Q: What does LDA give for ScTaAl₂As₂ in F222, #22?
A: The lowest Γ-point phonon frequency excluding acoustic modes (imaginary reported as negative) is 101.2 cm⁻¹.

Task: estimate the SevenNet-l3i5 (machine-learned potential) result for Ti2TaCo3 in P4/mmm.
Answer: lowest Γ-point phonon frequency excluding acoustic modes (imaginary reported as negative) -28.75 cm⁻¹

Q: What does PBE give for TiSiC₂ in P3m1, #156 ((0001) plane strained biaxially by +1.2%)?
A: The lowest Γ-point phonon frequency excluding acoustic modes (imaginary reported as negative) is 55.53 cm⁻¹, the ⟨ε_∞⟩ is 12.68 and the static refractive index n(0) averaged over directions is 3.560.

Q: What does PBEsol give for KLaTiO4 in P4/nmm?
A: The lowest Γ-point phonon frequency excluding acoustic modes (imaginary reported as negative) is 60.90 cm⁻¹, the ⟨ε_∞⟩ is 4.553, the static refractive index n(0) averaged over directions is 2.134 and the birefringence (n_e − n_o) is -0.134.

Task: estimate the PBEsol result for Zn2SeTe in P2.
Answer: lowest Γ-point phonon frequency excluding acoustic modes (imaginary reported as negative) 43.66 cm⁻¹

Task: estimate the PBE result for Cs₂AuInBr₆ in Fm3̄m, #225 (fixed Cs₂AgInBr₆ cell).
Answer: lowest Γ-point phonon frequency excluding acoustic modes (imaginary reported as negative) -42.46 cm⁻¹

Q: What does PBEsol give for Sc₂GaN₃ in I4/mmm, #139 (-1.2% uniaxial strain parallel to [001])?
A: The lowest Γ-point phonon frequency excluding acoustic modes (imaginary reported as negative) is 16.23 cm⁻¹.

Task: estimate the SevenNet-l3i5 (machine-learned potential) result for Cu₂NiAl in Fm3̄m, #225 (at a pressure of 6 GPa).
Answer: lowest Γ-point phonon frequency excluding acoustic modes (imaginary reported as negative) 188.6 cm⁻¹

Task: estimate the PBEsol result for Sc₂InGaO₆ in R3, #146 (-1.5% uniaxial strain parallel to [11̄00]).
Answer: lowest Γ-point phonon frequency excluding acoustic modes (imaginary reported as negative) 148.7 cm⁻¹, ⟨ε_∞⟩ 4.756 and static refractive index n(0) averaged over directions 2.181

Task: estimate the PBEsol result for GeZnO2 in P3m1.
Answer: lowest Γ-point phonon frequency excluding acoustic modes (imaginary reported as negative) -37.48 cm⁻¹

Task: estimate the PBEsol result for B2 potassium iodide ((110) plane strained biaxially by +0.8%).
Answer: lowest Γ-point phonon frequency excluding acoustic modes (imaginary reported as negative) 69.31 cm⁻¹, ⟨ε_∞⟩ 3.376 and static refractive index n(0) averaged over directions 1.837
As measured, unstrained KI (Fm-3m) has an electronic permittivity of 2.7 (table mostly at 300 K). As measured, unstrained KI (cubic, Fm-3m) has a refractive index of 1.667 (at 589 nm).

Task: estimate the PET-OMat-S (machine-learned potential) result for HfMnGa₂ in Cmmm, #65.
Answer: lowest Γ-point phonon frequency excluding acoustic modes (imaginary reported as negative) 69.30 cm⁻¹